Computed values

Calculations on the reaction O-H* + MoCl5 → O-MoCl4* + HCl on Cu2O(100) with 5.6 bridging OH per 100 Å² (model for the native oxide on copper) (1.43 nm² periodic slab, gas held at 10 Pa) with transition-state theory on optB88-vdW//r²SCAN+rVV10 (remark: r2SCAN+rVV10 missed its lab check on sticking probabilities; a lower path may exist) yield a common logarithm of the rate coefficient for the reverse process (per second) at 250 °C of 7.9 and a log10 of the probability of reaction per gas-surface collision at 250 °C of 0.0.
With transition-state theory on optB88-vdW//r²SCAN+rVV10, we obtain for the reaction Hf(NMe2)4 → HfC8H24N4(H)* (in which the surface's O-H bond parts, with what it took from the surface in brackets; Hf(NMe2)4 = tetrakis(dimethylamido)hafnium) at a full inhibitor layer of hexafluoroacetylacetone (enol) (bound by Hhfac + OH* → C5HO2F6* + H2O; 2.5 per nm²) on OH-terminated amorphous HfO2 (6.7 OH nm⁻²) (1.19 nm² periodic slab, gas held at 10 Pa) (remark: not checked against measurements; an unconfirmed saddle; one patch of a glass that a learned potential made; other bonds change too; with estimated vibrations) a common logarithm of the rate coefficient for the reverse process (per second) at 250 °C of 10.2.
With transition-state theory on r²SCAN+rVV10, we obtain for the reaction Ru(EtCp)2 → C14H17Ru* + H* (by C-H scission; Ru(EtCp)2 = bis(ethylcyclopentadienyl)ruthenium) at a full inhibitor layer of aniline (bound by aniline → C6H6N* + ½ H2; 2.6 per nm²) on clean Mo(110) surface (1.54 nm² periodic slab, gas held at 10 Pa) (remark: not checked against measurements; a product has no bond to the surface, and might desorb; an unconfirmed saddle; other bonds change too; with estimated vibrations) a common logarithm of the rate coefficient for the reverse process (per second) at 250 °C of -1.9.
Calculations on the reaction [C6H6N]* + Zr(NMe2)4 → NMe2* + [C6H6N]Zr(NMe2)3* (Zr(NMe2)4 = tetrakis(dimethylamido)zirconium) at a full inhibitor layer of aniline (bound by aniline → C6H6N* + ½ H2; 4.5 per nm²), less one molecule per cell, on clean (100)-oriented TiN surface (1.78 nm² periodic slab, gas held at 10 Pa) with transition-state theory on optB88-vdW//r²SCAN+rVV10 (remark: not checked against measurements; a product has no bond to the surface, and might desorb; an unconfirmed saddle; other bonds change too; with estimated vibrations) yield a common logarithm of the rate coefficient for the reverse process (per second) at 250 °C of 4.8.
Calculations on the reaction HfCp(NMe2)3 → C11H22HfN3* + H* (by C-H scission; HfCp(NMe2)3 = (cyclopentadienyl)tris(dimethylamido)hafnium) at a full inhibitor layer of aniline (bound by aniline → C6H6N* + ½ H2; 5.4 per nm²), less one molecule per cell, on clean Cu(111) surface (1.48 nm² periodic slab, gas held at 10 Pa) with transition-state theory on rev-vdW-DF2//r²SCAN+rVV10 (remark: not checked against measurements; a product has no bond to the surface, and might desorb; an unconfirmed saddle; with estimated vibrations) yield a common logarithm of the rate coefficient for the reverse process (per second) at 250 °C of -3.2.
Calculations on the reaction Ru(tmm)(CO)3 → Ru(tmm)(CO)2* + CO* (Ru(tmm)(CO)3 = tricarbonyl(trimethylenemethane)ruthenium) at a full inhibitor layer of trimethoxy(propyl)silane (bound by Si(nPr)(OMe)3 → SiC5H13O2* + CH2O* + ½ H2; 2.0 per nm²) on clean W(110) surface (1.48 nm² periodic slab, gas held at 10 Pa) with transition-state theory on r²SCAN+rVV10 (remark: not checked against measurements; a spectator ligand has slipped on or left its metal; from a constrained structure, not a true saddle; other bonds change too; the inhibitors move aside, over an unknown barrier; the top may be a constrained point on the way into the layer; with estimated vibrations) yield a common logarithm of the rate coefficient for the reverse process (per second) at 250 °C of 1.2.
Calculations on the reaction [C2H3O2]* + MoCl5 → Cl* + [C2H3O2]MoCl4* at a full inhibitor layer of acetic acid (bound by AcOH → C2H3O2* + ½ H2; 6.8 per nm²) on clean Co(0001) surface (1.47 nm² periodic slab, gas held at 10 Pa) with transition-state theory on rev-vdW-DF2//r²SCAN+rVV10 (remark: not checked against measurements; a chelated product may be lower; a product has no bond to the surface, and might desorb; an unconfirmed saddle; each molecule is taken to wait as the bound ion; with estimated vibrations) yield a common logarithm of the rate coefficient for the reverse process (per second) at 400 °C of -4.5.
Calculations on the reaction [C4H9O3P]H* + Hf(MeCp)2Me(OMe) → [C4H9O3P]Hf(MeCp)2(OMe)* + CH4 (Hf(MeCp)2Me(OMe) = methoxo(methyl)bis(methylcyclopentadienyl)hafnium) at a full inhibitor layer of butylphosphonic acid (bound by BuPO3H2 + OH* → PC4H10O3* + H2O; 3.4 per nm²) on OH-terminated amorphous SiO2 (4.1 OH nm⁻²) (1.45 nm² periodic slab, gas held at 10 Pa) with transition-state theory on optB88-vdW//r²SCAN+rVV10 (remark: not checked against measurements; a spectator ligand has slipped on or left its metal; from a constrained structure, not a true saddle; one patch of a glass that a learned potential made; the slab has a lower form; the top may be a constrained point on the way into the layer; with estimated vibrations) yield a common logarithm of the rate coefficient for the reverse process (per second) at 250 °C of -13.8.
Calculations on the reaction C4H9S* + NH3 → BuSH + NH2* at a full inhibitor layer of butanethiol (bound by BuSH → C4H9S* + ½ H2; 5.7 per nm²) on clean Ru(0001) surface (1.57 nm² periodic slab, gas held at 10 Pa) with transition-state theory on optB88-vdW//r²SCAN+rVV10 (remark: r2SCAN+rVV10 missed its lab check on layers' densities and losses; a higher saddle may lie on the way) yield a common logarithm of the rate coefficient for the reverse process (per second) at 250 °C of 10.3 and a log10 of the probability of reaction per gas-surface collision at 250 °C of -16.0.
With transition-state theory on HSE06-D3(BJ)//r²SCAN+rVV10, we obtain for the reaction O-H* + TiCl4 → O-TiCl3* + HCl on OH-terminated amorphous TiO2 (4.1 OH nm⁻²) (1.46 nm² periodic slab, gas held at 10 Pa) (remark: r2SCAN+rVV10 missed its lab check on sticking probabilities; a higher saddle may lie on the way; one patch of a glass that a learned potential made) a common logarithm of the rate coefficient for the reverse process (per second) at 250 °C of 10.7 and a log10 of the probability of reaction per gas-surface collision at 250 °C of 0.0.
Calculations on the reaction O-H* + Ru(EtCp)2 → O-Ru(EtCp)* + EtCpH (Ru(EtCp)2 = bis(ethylcyclopentadienyl)ruthenium) on amorphous MoO3 with 4.1 OH per nm² (a model of molybdenum's native oxide) (1.46 nm² cell, gas at 10 Pa) with transition-state theory on HSE06-D3(BJ)//r²SCAN+rVV10 (remark: r2SCAN+rVV10 missed its lab check on sticking probabilities; one patch of a glass that a learned potential made) yield a common logarithm of the rate coefficient for the reverse process (per second) at 250 °C of 9.2 and a log10 of the probability of reaction per gas-surface collision at 250 °C of -5.3.
Calculations on the reaction [C6H6N]* + MoCl5 → Cl* + [C6H6N]MoCl4* at a full inhibitor layer of aniline (bound by aniline + OH* → C6H6N* + H2O; 3.9 per nm²) on OH-terminated amorphous Ta2O5 (4.7 OH nm⁻²) (1.27 nm² periodic slab, gas held at 10 Pa) with transition-state theory on optB88-vdW//r²SCAN+rVV10 (remark: not checked against measurements; from a constrained structure, not a true saddle; in the adsorbed product the ligand only bridges to the surface; one patch of a glass that a learned potential made; the slab has a lower form; the top may be a constrained point on the way into the layer; with estimated vibrations) yield a common logarithm of the rate coefficient for the reverse process (per second) at 400 °C of 11.0.
Calculations on the reaction [C2H3O2]* + Hf(NMe2)4 → NMe2* + [C2H3O2]Hf(NMe2)3* (Hf(NMe2)4 = tetrakis(dimethylamido)hafnium) at a full inhibitor layer of acetic acid (bound by AcOH + OH* → C2H3O2* + H2O; 5.4 per nm²), less one molecule per cell, on amorphous Al2O3 with 7.2 OH per nm² (1.11 nm² cell, gas at 10 Pa) with transition-state theory on ωB97M-V//r²SCAN+rVV10 (remark: not checked against measurements; in the adsorbed product the ligand only bridges to the surface; one patch of a glass that a learned potential made; the reference layer relaxed to a lower form; the slab has a lower form; with estimated vibrations) yield a common logarithm of the rate coefficient for the reverse process (per second) at 250 °C of -0.8.
Calculations on the reaction [C2H3O2]* + Mo(PhEt)2 → [C2H3O2]Mo(PhEt)* + PhEt (Mo(PhEt)2 = bis(ethylbenzene)molybdenum) at a full inhibitor layer of acetic acid (bound by AcOH + NH2* → C2H3O2* + NH3; 4.3 per nm²) on amorphous Si3N4 surface with 4.3 NH2 nm⁻² and 4.3 NH nm⁻² (1.16 nm² periodic slab, gas held at 10 Pa) with transition-state theory on r²SCAN+rVV10 (remark: not checked against measurements; from a constrained structure, not a true saddle; its edge-sharing tetrahedra may be unusually reactive; one patch of a glass that a learned potential made; the slab has a lower form; the top may be a constrained point on the way into the layer; with estimated vibrations) yield a common logarithm of the rate coefficient for the reverse process (per second) at 250 °C of 5.6 and a log10 of the probability of reaction per gas-surface collision at 250 °C of -22.9.
Calculations on the reaction MoCp2H2 → C10H11Mo* + H* (by C-H scission; MoCp2H2 = bis(cyclopentadienyl)dihydridomolybdenum) on clean Pt(111) surface (1.07 nm² periodic slab, gas held at 10 Pa) with transition-state theory on r²SCAN+rVV10 (remark: this method missed its lab check on sticking probabilities; its electronic state is in doubt; with estimated vibrations) yield a common logarithm of the rate coefficient for the reverse process (per second) at 250 °C of 1.6 and a log10 of the probability of reaction per gas-surface collision at 250 °C of 0.0.
With transition-state theory on rev-vdW-DF2//r²SCAN+rVV10, we obtain for the reaction Si-H* + Ru(EtCp)2 → Si-Ru(EtCp)* + EtCpH (Ru(EtCp)2 = bis(ethylcyclopentadienyl)ruthenium) on H-terminated 4H-SiC(0001) (one H per surface Si atom) (0.98 nm² periodic slab, gas held at 10 Pa) (remark: this method missed its lab check on sticking probabilities; a lower path may exist; on the hexagonally stacked one of this polytype's two terraces; the saddle covers only part of the step; the saddle may be that of another motion) a common logarithm of the rate coefficient for the reverse process (per second) at 250 °C of 12.6 and a log10 of the probability of reaction per gas-surface collision at 250 °C of -31.0.
With transition-state theory on rev-vdW-DF2//r²SCAN+rVV10, we obtain for the reaction Hf(NMe2)4 → C8H23HfN4* + H* (by C-H scission; Hf(NMe2)4 = tetrakis(dimethylamido)hafnium) at a full inhibitor layer of 3-hexyne (bound by hexyne → C6H9* + H*; 2.6 per nm²) on bare TiSi2(001) in the C54 phase (1.57 nm² periodic slab, gas held at 10 Pa) (remark: not checked against measurements; a product has no bond to the surface, and might desorb; the slab has a lower form; with estimated vibrations) a common logarithm of the rate coefficient for the reverse process (per second) at 250 °C of 8.8.
Calculations on the reaction O-H* + HfCp(OMe)3 → O-Hf(C5H5)(OMe)2* + MeOH (HfCp(OMe)3 = (cyclopentadienyl)trimethoxohafnium) on model of the native oxide film on cobalt, wurtzite CoO(0001) with bridging OH at a surface density of 5.7 nm⁻² (1.40 nm² periodic slab, gas held at 10 Pa) with transition-state theory on r²SCAN+rVV10 (remark: this method missed its lab check on sticking probabilities) yield a common logarithm of the rate coefficient for the reverse process (per second) at 250 °C of 12.4 and a log10 of the probability of reaction per gas-surface collision at 250 °C of 0.0.